{"formula": "Cu2ZnGeTe4", "sg": "I-4", "case": "-1.5% biaxial strain in the (001) plane", "xc": "r2SCAN+D3(BJ)-ATM+SOC", "strain energy per atom [meV atom⁻¹]": 2.884, "avg. in-plane stress (+ = tension) [GPa]": -1.167}